First-principles data

Crystal & Space group & Theory & Result \\
\hline
Sc$_3$O$_2$S$_2$ & R-3m, rhombohedral & r²SCAN & crystal density 3.70 g/cc; E$_{hull}$ (compound itself excluded from the hull) 49 meV per atom; cohesive energy 6.31 eV atom⁻¹; Fermi-level density of states 0.41 per eV per atom \\
Th$_2$Zn$_{17}$ & R-3m, rhombohedral & r²SCAN & magnetization M 0.00 Bohr magnetons per atom \\
Y$_2$B$_5$ & P2$_1$/c, monoclinic & r²SCAN & formation energy from the elements -0.67 eV atom⁻¹ \\
K$_2$Pt$_2$Ge & Immm, orthorhombic & r²SCAN & Fermi-level density of states 0.434 per eV per atom \\